According to r²SCAN+rVV10, Rb2AcBiSe4 [P2/m] has a mean Bader charge (Rb) of 0.79 e, a mean Bader charge (Bi) of 1.19 e, a mean Bader charge (Ac) of 1.99 e and a mean Bader charge (Se) of -1.19 e. According to r2SCAN, SrCa2Cu [P4/mmm] has a mean Bader charge (Cu) of -1.89 e. According to r2SCAN, In3AsO7 [C2221] has a mean Bader charge (In) of 2.01 e, a mean Bader charge (As) of 2.92 e and a mean Bader charge (O) of -1.28 e. According to r2SCAN, Hf2NbBi [P4/mmm] has a mean Bader charge (Hf) of 0.77 e, a mean Bader charge (Nb) of -0.35 e and a mean Bader charge (Bi) of -1.19 e. At the r2SCAN level, Au8GeSb2 [C2/m] shows a mean Bader charge (Au) of -0.25 e, a mean Bader charge (Ge) of 0.61 e and a mean Bader charge (Sb) of 0.68 e. According to r2SCAN, V12NiSn3 [Pmmm] has a mean Bader charge (V) of 0.43 e, a mean Bader charge (Ni) of -1.32 e and a mean Bader charge (Sn) of -1.26 e. At the r²SCAN+U level, SrZnNi2F8 [Cmmm] shows a mean Bader charge (Sr) of 1.72 e, a mean Bader charge (Zn) of 1.53 e, a mean Bader charge (Ni) of 1.51 e and a mean Bader charge (F) of -0.78 e. According to r2SCAN, MgNiZn [Imma] has a mean Bader charge (Mg) of 1.56 e, a mean Bader charge (Ni) of -1.06 e and a mean Bader charge (Zn) of -0.51 e. At the r²SCAN+U level, Ba6Mn5O15 [R32] shows a mean Bader charge (Ba) of 1.60 e, a mean Bader charge (Mn) of 1.83 e and a mean Bader charge (O) of -1.25 e. At the r2SCAN level, Ni6In2N [P4/mmm] shows a mean Bader charge (Ni) of 0.04 e, a mean Bader charge (In) of 0.50 e and a mean Bader charge (N) of -1.23 e. According to r2SCAN, ScCrPd14 [P4/mmm] has a mean Bader charge (Sc) of 1.66 e, a mean Bader charge (Cr) of 1.04 e and a mean Bader charge (Pd) of -0.19 e. According to r2SCAN, Hf2Mn2In [Cmmm] has a mean Bader charge (Hf) of 1.07 e, a mean Bader charge (Mn) of -0.68 e and a mean Bader charge (In) of -0.77 e. At the r²SCAN+U+rVV10 level, Tl2CuHgCl6 [C2/m] shows a mean Bader charge (Tl) of 0.78 e, a mean Bader charge (Cu) of 1.00 e, a mean Bader charge (Hg) of 0.91 e and a mean Bader charge (Cl) of -0.58 e. At the r²SCAN+U+rVV10 level, Tl2CuCl2F2 [Cmce] shows a mean Bader charge (Tl) of 0.80 e, a mean Bader charge (Cu) of 1.23 e, a mean Bader charge (Cl) of -0.65 e and a mean Bader charge (F) of -0.77 e. According to r²SCAN+rVV10, IrIBr6 [C2/m] has a mean Bader charge (Ir) of 0.80 e, a mean Bader charge (I) of 0.33 e and a mean Bader charge (Br) of -0.19 e. At the r2SCAN level, LaNi2Ge [P63/mmc] shows a mean Bader charge (La) of 1.45 e, a mean Bader charge (Ni) of -0.49 e and a mean Bader charge (Ge) of -0.46 e. At the r²SCAN+rVV10 level, GaS [C2/m] shows a mean Bader charge (Ga) of 0.89 e and a mean Bader charge (S) of -0.89 e. At the r²SCAN+rVV10 level, CH8BN [Pnma] shows a mean Bader charge (C) of 0.29 e, a mean Bader charge (H) of -0.11 e, a mean Bader charge (B) of 1.92 e and a mean Bader charge (N) of -1.30 e. At the r²SCAN+rVV10 level, K2ZnSiSe4 [Fddd] shows a mean Bader charge (K) of 0.84 e, a mean Bader charge (Zn) of 0.81 e, a mean Bader charge (Si) of 2.23 e and a mean Bader charge (Se) of -1.18 e. At the r2SCAN level, TlSc2F7 [Cmmm] shows a mean Bader charge (Tl) of 0.92 e, a mean Bader charge (Sc) of 2.27 e and a mean Bader charge (F) of -0.78 e. According to r2SCAN, Sc2InP [R-3m] has a mean Bader charge (Sc) of 1.56 e, a mean Bader charge (In) of -1.21 e and a mean Bader charge (P) of -1.91 e. According to r2SCAN, Ca2Rh2In [Immm] has a mean Bader charge (Ca) of 1.34 e, a mean Bader charge (Rh) of -1.31 e and a mean Bader charge (In) of -0.05 e. According to r²SCAN+rVV10, CsBa2SnS4 [Cmcm] has a mean Bader charge (Cs) of 0.81 e, a mean Bader charge (Ba) of 1.48 e, a mean Bader charge (Sn) of 1.19 e and a mean Bader charge (S) of -1.24 e. At the r2SCAN level, La2Ni4PtAs3 [P-4m2] shows a mean Bader charge (La) of 1.59 e, a mean Bader charge (Ni) of -0.09 e, a mean Bader charge (Pt) of -0.85 e and a mean Bader charge (As) of -0.66 e. According to r²SCAN+rVV10, CuSb2 [P-3m1] has a mean Bader charge (Cu) of -0.20 e and a mean Bader charge (Sb) of 0.10 e. At the r²SCAN+rVV10 level, Ba4PbSe5 [I4] shows a mean Bader charge (Ba) of 1.44 e, a mean Bader charge (Pb) of 0.92 e and a mean Bader charge (Se) of -1.33 e. According to r²SCAN+rVV10, La4AuSeS2 [P2/m] has a mean Bader charge (La) of 1.57 e, a mean Bader charge (Au) of -1.71 e, a mean Bader charge (Se) of -1.48 e and a mean Bader charge (S) of -1.55 e. At the r2SCAN level, β-Mg3As2 [P-3m1] shows a mean Bader charge (Mg) of 1.62 e and a mean Bader charge (As) of -2.43 e. At the r2SCAN level, YSO (Y2SiO5) [Pnma] shows a mean Bader charge (Y) of 2.26 e, a mean Bader charge (Si) of 3.30 e and a mean Bader charge (O) of -1.57 e. At the r2SCAN level, SrPdAg4 [F-43m] shows a mean Bader charge (Sr) of 1.39 e, a mean Bader charge (Pd) of -0.55 e and a mean Bader charge (Ag) of -0.21 e. According to r2SCAN, Ca3LaIr2 [C2/m] has a mean Bader charge (Ca) of 1.13 e, a mean Bader charge (La) of 1.27 e and a mean Bader charge (Ir) of -2.34 e. According to r2SCAN, La5Ru2Sb [I4/mcm] has a mean Bader charge (La) of 1.06 e, a mean Bader charge (Ru) of -1.78 e and a mean Bader charge (Sb) of -1.76 e.